L12 NbRu₃, -1% uniaxial strain along [001]
functional: r²SCAN
ρ_calc: 11.37 g/cm3
⟨d_NN⟩: 2.729 Å
shortest Ru–neighbor distance in the first coordination shell: 2.729 Å
distance from Ru to its farthest first-shell neighbor: 2.748 Å
⟨ε_⊥⟩: 0.363 %